Calculated properties

CaLaRh4Sn2 (P-6m2) by r²SCAN -> width of hyperbolic range 0.00 eV, mean interband ε2 from 800 to 2500 nm 36
ScZrCS (P-3m1) by r²SCAN -> mean interband ε2 from 800 to 2500 nm 14
ferroelectric KDP (KH$_{2}$PO$_{4}$) by r²SCAN -> electron mass (along a) 0.51 m_e, electron mass (along b) 0.51 m_e, electron mass (along c) 0.56 m_e
YPd4As2 (Cmmm) by r²SCAN -> electrons per atom (filled shells, As 4p) 3.6, band centre from the Fermi level (filled shells, As 4p) -4.76 eV
YAgTeSe (Cmm2) by r2SCAN+rVV10 -> electron effective mass 0.49 m_e
C$_{5}$H$_{6}$O$_{2}$ (P2$_{1}$2$_{1}$2$_{1}$, orthorhombic) by r²SCAN -> r2SCAN gap without the coupling 2.91 eV
C$_{24}$H$_{36}$CoN$_{2}$O$_{8}$ (P1, triclinic) by r2SCAN+rVV10 -> mean Bader basin volume (N) 8.7 Å³, mean Bader basin volume (H) 5.6 Å³, mean Bader basin volume (Co) 9.6 Å³, mean Bader basin volume (C) 9.2 Å³, mean Bader basin volume (O) 16.5 Å³
CsRb2H3 (P-3m1) by r²SCAN -> r2SCAN gap without the coupling 2.94 eV
IrAu$_{3}$Zn$_{6}$ (P2$_{1}$/m, monoclinic) by r²SCAN -> theoretical band gap with spin-orbit coupling 0.00 eV
ScRuZn4 (F-43m) by r²SCAN -> elastic constant (C11) 243 GPa, elastic constant (C12) 83.9 GPa, elastic constant (C44) 81.2 GPa
BaLa$_{2}$O$_{4}$ (Fd$\bar{3}$m, cubic) by r²SCAN -> electrons per atom (filled shells, Ba 5p) 5.9, band centre from the valence band top (filled shells, Ba 5p) -10.51 eV, electrons per atom (filled shells, La 5d) 1.2, band centre from the valence band top (filled shells, La 5d) -1.42 eV, electrons per atom (filled shells, La 4f) 0.2, band centre from the valence band top (filled shells, La 4f) -0.58 eV
P$_{2}$TeS$_{6}$ (R3, rhombohedral) by r2SCAN+rVV10 shifted to the HSE06 gap -> refractive index at 589 nm (across c) 3.89, refractive index at 589 nm (along c) 3.16